Computed values

| Compound | System | Functional | Remark | C 1s BE (vs. E_vac of the adsorbate-free surface, one-point calibration to experiment) [eV] |
|---|---|---|---|---|
| hydroxyl-covered monoclinic ZrO2(-111) with a bridging OH density of 4.5 × 10¹⁴ cm⁻² | C atom (bonded to 3 H and O) of intact adsorbed SiMe3(OMe), areal coverage of 0.75 per square nanometer | r2SCAN ΔSCF on r2SCAN+rVV10 geometries | its lab check passed, but had no case like this; a bond of the surface opens | 291.17 |
| bare GaN(10-10) | C atom (in CH3AlCl; bonded to 3 H and Al) of reacted AlMe2Cl (split into CH3AlCl (on Ga and N) and CH3 (on Ga)), coverage 1.01 per nm² | r2SCAN ΔSCF on r2SCAN+rVV10 geometries | its lab check passed, but had no case like this; other products may be lower | 288.41 |
| amorphous SiO2 surface with OSiMe3 and OH densities of 2.1 and 2.1 nm⁻², respectively | C atom (in C4H13HfO4; bonded to 3 H and O; C-O 1.40 Å; one of 3 alike) of reacted Hf(OMe)4 (turned into C4H13HfO4 (with H from the slab, on O)), areal coverage of 0.69 per square nanometer | HSE06 ΔSCF on r2SCAN+rVV10 geometries | its lab check passed, but had no case like this; one small patch, and a learned potential made the glass; the surface is metastable, as it has a lower form; other products may be lower | 290.63 |
| dimer-reconstructed Si0.5Ge0.5(100) bearing OH on Si and H on Ge in all dimers, in an alternating left-right pattern along the row | C atom (in C5H13AlO; bonded to 3 H and C; one of 2 alike) of reacted AlMe2(OiPr) (turned into C5H14AlO2 (with OH from the slab, on Si)), areal coverage of 0.82 per square nanometer | r2SCAN ΔSCF on r2SCAN+rVV10 geometries | its lab check passed, but had no case like this; one random arrangement of the alloy; other products may be lower | 288.97 |